- Co₄Ni₂Zn₂C in P4/mmm, no. 123: SevenNet-0 (machine-learned potential) (remark: doubtful: the cell and its end members may not have kept one structure) alloy formation enthalpy from the P4/mmm parent compounds Ni₆Zn₂C and Co₆Zn₂C 10.44 meV atom⁻¹
- Co11NiZn4C2 in I4mm: optPBE-vdW (remark: doubtful: it includes the strain energy of another functional's geometry) alloy formation enthalpy from the P4/mmm parent compounds Ni₆Zn₂C and Co₆Zn₂C 2.739 meV atom⁻¹